Simulation summary

Within r²SCAN with spin-orbit coupling, rhombohedral BiCa2I in R-3m is found to have a r2SCAN spin splitting at the valence band maximum of 0.000 meV, a Rashba parameter at the VBM (r2SCAN) of 0.00 eV Å, a r2SCAN spin splitting at the conduction band minimum of 0.000 meV, a Rashba coupling strength αR at the bottom of the conduction band in r2SCAN of 0.00 eV Å and a valley splitting at the valence band maximum (r2SCAN) of 0.000 meV.